Simulation summary

trigonal ordered Si0.5Sn0.5 (P3m1), neutral missing Si atom (site 1 of 4), Sn-rich case, periodic cell with 32 atoms
functional: r2SCAN meta-GGA
energy of formation: 1.91 eV

Hf3TiS2Se6 (C2/m), sheet, 1 layer
functional: r²SCAN+D3(BJ)
calculated E_g^dir: 0.458 eV

Pt2Pd8Bi (P-1), neutral Pd vacancy (site 3 of 4), 33-atom cell, from the pure elements
functional: r2SCAN meta-GGA
energy of formation: 0.76 eV

CsCdTlCl6 (P312), neutral Cl vacancy, 27-atom cell, from the pure elements
functional: SevenNet-l3i5 (machine-learned potential)
energy of formation: 0.63 eV